## Ti5CrRh4 (P4/mmm, no. 123)
r²SCAN results
plasma frequency: 4.10 eV
rms Fermi velocity: 3.32 ×10⁵ m/s
resistivity times mean free path: 10.2 ×10⁻¹⁶ Ω m²
lowest plasma frequency: 1.77 eV
highest plasma frequency: 4.86 eV
resistivity times mean free path along best axis: 7.35 ×10⁻¹⁶ Ω m²